Calculated properties

We ran PBEsol+DMFT at 600 K with a fixed double counting on Fe2RhPdAl4 [R-3m] (double counting: fixed, bands: pbesol, kelvin: 600) and found that its relative DMFT spectral weight of the magnetic ions at the poorer gap edge (taken as 0 for no gap or a gap set by a wide band) is 0.00 %.
We ran r²SCAN on NiMnTi2N4 [P4/mmm, tetragonal] and found that its maximum local moment m_max is 3.31 Bohr magnetons, its μ_0M is 0.00 T and its Fermi-level spin polarization magnitude is 0.00 %.